free-standing ZrO2 slab (parent phase: tetragonal P42/nmc, orientation: (101), cation layers: 3), indexed to lattice parameters 3.6, 3.6 and 5.2 Å, clean slab with relaxed in-plane lattice vectors, areas of the bulk-truncated slab by HSE06 on r2SCAN+rVV10 geometries (remark: not checked against measurements) → energy of the crystal that it was cut from relative to the bulk monoclinic (P21/c) phase 95.3 meV per cation
free-standing (101) slab of polar orthorhombic (Pca21) HfO2 with 8 cation layers, polar axis: c, adsorbate: O as peroxide, atoms added per face per cell: 3, cell area: 36 Å² by PBEsol on r2SCAN+rVV10 geometries (remark: not checked against measurements) → energy of the crystal that it was cut from relative to the bulk monoclinic (P21/c) phase 60.0 meV per cation
a free-standing (011) film of 8 cation layers cut from polar orthorhombic (Pca21) Hf0.5Zr0.5O2, polar axis c, Hf and Zr in alternate planes, in-plane lattice relaxed, with areas as cut, bare, faces named by its polarization as cut by r2SCAN+rVV10 (remark: not checked against measurements) → energy of the crystal that it was cut from relative to the bulk monoclinic (P21/c) phase 38.7 meV per cation